Computed values

PET-OMat-S (machine-learned potential) predicts that Ta2MoC3 in P-3m1 has a frequency of the lowest Γ-point optical mode (negative values denote imaginary frequencies) of 84.06 1/cm.

TPSS gives CrI2 (chromous iodide) in P2_1, no. 4 ([100] axis strained uniaxially by -3%) a CBM effective mass of 0.99 m0.

WC gives SnCa4As in I4mm, no. 107 an average DOS within approximately ±0.2 eV of the Fermi level of 0.933 states/eV per atom.

DFT-LDA predicts that IrTiO4 in Cmmm, no. 65 (+1.5% uniaxial deformation along [001], cell otherwise fixed) has an average DOS within approximately ±0.2 eV of the Fermi level of 0.358 states/eV per atom, an E_strained − E_unstrained of 4.038 meV atom⁻¹ and an applied uniaxial stress (σ > 0 for tension) of 8.281 GPa.

GGA-PBEsol predicts that KLaRuO4 in I4mm (remark: doubtful: the cell is unstable against strain in DFT) has a single-crystal elastic constant C11 of 177.6 GPa, a single-crystal elastic constant C12 of 213.1 GPa, a single-crystal elastic constant C13 of 84.39 GPa, a single-crystal elastic constant C33 of 309.0 GPa and a single-crystal elastic constant C44 of 48.72 GPa.

r2SCAN+D3(BJ)-ATM gives ZrSnHf2Si4O16 in Immm (-3.6% biaxial strain in the (001) plane) a calculated Eg^dir of 3.084 eV.

GGA-PBEsol predicts that Hf2LaRbS6 in P4/mmm, no. 123 has a ρ_calc of 5.406 g/cm³, an avg. NN distance rNN of 2.646 angstrom, a lattice parameter a of 4.921 angstrom, a unit-cell edge length c of 9.816 angstrom and a ⟨d⟩ from the Hf site to its 6 NNs of 2.475 angstrom.

PET-OMat-S (machine-learned potential) predicts that MoCdSr2S6 in I4/m, no. 87 has a modulus of rigidity (Hill average) of 18.03 GPa, an E_VRH of 49.02 GPa, a single-crystal elastic constant C11 of 86.06 GPa, a single-crystal elastic constant C12 of 42.51 GPa, a single-crystal elastic constant C13 of 44.08 GPa and a single-crystal elastic constant C33 of 90.12 GPa.